First-principles data

L1₂-ordered Pd<sub>3</sub>Ag by r²SCAN -> cell volume per atom 15.4 A^3/atom